First-principles data

FeVSe<sub>3</sub> in P2<sub>1</sub>, monoclinic was studied in r²SCAN+rVV10, where its energy above hull equals 71 meV/atom, its cohesive energy equals 4.22 eV/atom and its density equals 5.33 g/cm³.
Y<sub>4</sub>CTe<sub>2</sub> in C2/m, monoclinic was studied in r²SCAN+rVV10, where its states at Fermi level with spin-orbit coupling equals 0.29 per eV per atom.
Mn<sub>6</sub>RuRh in P4/mmm, tetragonal was studied in r²SCAN with spin–orbit coupling, where its orbital moments (spins along c, Ru) equals 0.005 μB, its orbital moments (spins along c, Rh) equals 0.023 μB, its orbital moments (spins along a, Ru) equals 0.004 μB and its orbital moments (spins along a, Rh) equals 0.014 μB.
Within r²SCAN with HSE06 band edges, W on Sb's site in LaPdSbO6 in P312 (in equilibrium with the phases into which the crystal would decompose) is found to have a formation energy with Fermi level at valence band top (charge +1) of -1.11 eV, a formation energy with Fermi level at valence band top (charge 0) of 1.44 eV and a formation energy with Fermi level at valence band top (charge -1) of 4.45 eV.